Calculated properties

F occupying the oxygen site in amorphous 4:2:3 In-Ga-Zn oxide, at an O site originally bonded to In at 2.05 Å, In at 2.10 Å, In at 2.11 Å; HSE06 (remark: a learned potential made the glass; not checked against measurements; one site in one model); Fermi level, counted upwards from the conduction band minimum, at which the ion takes two electrons and parts into a neutral O vacancy and a distant ion (charge +1) 0.52 eV
fluorine incorporated in place of oxygen in an amorphous In-Zn-O network (In-to-Zn ratio of 1 to 2), at an O site originally bonded to Zn at 1.96 Å, Zn at 2.03 Å, In at 2.06 Å, In at 2.46 Å; DD-PBE0 (remark: a learned potential made the glass; not checked against measurements; one site in one model); Fermi level, counted upwards from the conduction band minimum, at which the ion takes two electrons and parts into a neutral O vacancy and a distant ion (charge +1) 0.38 eV
F occupying the oxygen site in amorphous 10:1:1 In-Ga-Zn oxide, at an O site originally bonded to Ga at 1.87 Å, In at 2.19 Å, In at 2.31 Å; HSE06 (remark: a learned potential made the glass; not checked against measurements; one site in one model); Fermi level, counted upwards from the conduction band minimum, at which the ion takes two electrons and parts into a neutral O vacancy and a distant ion (charge +1) 1.22 eV
F on O's site in amorphous In-Ga-Zn oxide (In:Ga:Zn = 1:3:2), at an O site originally bonded to Ga at 1.86 Å, Ga at 1.87 Å, Ga at 2.19 Å, In at 2.30 Å; DD-PBE0 (remark: a learned potential made the glass; not checked against measurements; one site in one model); Fermi level, counted upwards from the conduction band minimum, at which the ion takes two electrons and parts into a neutral O vacancy and a distant ion (charge +1) -0.35 eV
F on O's site in amorphous InGaZnO4 (cooled at 3 K/ps), at an O site originally bonded to Ga at 1.90 Å, Zn at 1.92 Å, Zn at 2.01 Å, In at 2.30 Å; HISS (remark: a learned potential made the glass; not checked against measurements; one site in one model; includes a lasting rearrangement of the glass); Fermi level, counted upwards from the conduction band minimum, at which the ion takes two electrons and parts into a neutral O vacancy and a distant ion (charge +1) 0.22 eV
Cl on O's site in amorphous In-Ga-Zn oxide (In:Ga:Zn = 1:3:6), mean over sites; HISS (remark: a learned potential made the glass; not checked against measurements; some of the neutral vacancies are shallow in r2SCAN, and may ionise in a larger cell); Fermi level, counted upwards from the conduction band minimum, at which the ion takes two electrons and parts into a neutral O vacancy and a distant ion (charge +1) 0.03 eV
chlorine incorporated in place of oxygen in an amorphous In-Zn-O network (In-to-Zn ratio of 1 to 3), at an O site originally bonded to Zn at 1.98 Å, Zn at 2.03 Å, Zn at 2.04 Å, In at 2.06 Å; r²SCAN (remark: a learned potential made the glass; not checked against measurements; one site in one model); Fermi level, counted upwards from the conduction band minimum, at which the ion takes two electrons and parts into a neutral O vacancy and a distant ion (charge +1) 0.71 eV
Cl on O's site in amorphous In-Ga oxide (In:Ga = 3:1), at an O site originally bonded to Ga at 1.81 Å, Ga at 1.99 Å, In at 2.10 Å; HISS (remark: a learned potential made the glass; not checked against measurements; one site in one model); Fermi level, counted upwards from the conduction band minimum, at which the ion takes two electrons and parts into a neutral O vacancy and a distant ion (charge +1) 0.24 eV